When CaIrO6Sr3(11-20) surface (R-3c) (outermost layer 2 Sr, subsurface 2 O) is calculated with r²SCAN, the surface energy γ is 0.97 J/m².

When Ge3Te4 (R-3m) is calculated with r2SCAN+rVV10, the dNN(Ge–Te) is 2.78 Å.

We ran PBE0 on a hafnium–sulfur defect pair (HfSi–SO) in α-quartz O2Si (P3221) and found that its complex binding energy (Hf_Si× + S_O• -> (Hf_Si-S_O)•, positive if bound) is 0.70 eV and its complex binding energy (Hf_Si× + S_O× -> (Hf_Si-S_O)×, positive if bound) is 0.12 eV.

When the zirconium self-interstitial (Zr_i) in Hf3S8Zr (R-3m) is calculated with r2SCAN+rVV10 with HSE06 band edges (remark: further charges may be stable), the E(+4/+3) - E_VBM is 0.92 eV, the E_CBM - E(+4/+3) is 0.78 eV, the E(+3/+2) - E_VBM is 1.09 eV, the E_CBM - E(+3/+2) is 0.61 eV, the E(+2/+1) - E_VBM is 1.27 eV and the E_CBM - E(+2/+1) is 0.44 eV.

When O12WY6(11-20) surface (R-3) (outermost layer Y, subsurface O, from the bulk band edges) is calculated with r²SCAN, the IP is 4.32 eV.

We ran r2SCAN+rVV10 with HSE06 band edges on an indium antisite on the cadmium site (InCd) in AgCd2InS4 (I-42m) and found that its E(+1/0) - E_VBM is 1.74 eV and its E_CBM - E(+1/0) is 0.02 eV.

We ran r2SCAN with HSE06 band edges on O vacancy in AgAlO2 (P63/mmc) (remark: further charges may be stable) and found that its ZPL of the conduction-band-to-defect transition (initial charge state +2) is 1.63 eV, its lattice reorganization energy λ (e⁻ capture, initial q = +2) is 0.37 eV, its mean phonon energy ħω for electron capture at q = +2 is 60 meV, its lower bound on the Huang–Rhys factor S for electron capture in charge state +2 is 6.1, its classical NMP barrier (e⁻ capture, initial charge state +2) is 1.08 eV and its PL peak position for radiative electron capture by the +2 charge state is 1.26 eV.

When La on Hf's site next to W on Hf's site in HfZrO4 (Pc) (an ordered alloy) is calculated with HSE, the complex binding energy (Fermi energy at mid-gap, positive if bound) is 0.51 eV and the complex binding energy (neutral defects, positive if bound) is 3.03 eV.

We ran r²SCAN on the (100) surface of Mg3Au2Sn (P4/mmm) (ending in 3 Mg over Au2Sn) and found that its work function Φ is 3.20 eV.

We ran HSE on indium substituting for cadmium (InCd) in CdCu2GeSSe3 (Cm) and found that its E(+1/0) - E_VBM is 1.01 eV and its E_CBM - E(+1/0) is 0.01 eV.

We ran r²SCAN on LaRu4Sb12(110) surface (Im-3) (outermost layer 2 Sb, subsurface Ru2Sb2) and found that its work function Φ is 4.76 eV.

When a self-trapped hole (STH) in BeSeO3·H2O (P212121) is calculated with r²SCAN, the E_trap is 0.72 eV, the height of the level above the top of the valence band is 1.86 eV, the lattice deformation energy is 1.14 eV and the hopping activation energy Ea is 0.22 eV.

When a selenium antisite on the zinc site (SeZn) in HgSe2Zn (Pna21) (Δμ at the growth limit of lowest defect ΔHf) is calculated with r2SCAN+rVV10 with HSE06 band edges, the ΔHf (EF = E_VBM + Eg/2) is 1.39 eV.

We ran r²SCAN on MoPZr(10-10) surface (P-62m) (outermost layer Zr, subsurface P) and found that its Zr surface-atom displacement along the outward normal, referenced to the slab center is -0.17 Å.

When the (010) surface of In2Se5 (Cc) (ending in Se over Se and Se) is calculated with r2SCAN+rVV10, the energy of the lowest unoccupied surface state below the CBM is 0.30 eV and the mean of the two principal surface stresses (tension positive) is 0.7 N/m.

When a random alloy of Ba0.754Ca0.246O (Fm-3m) is calculated with HSE, the theoretical energy gap including spin-orbit interaction is 3.60 eV.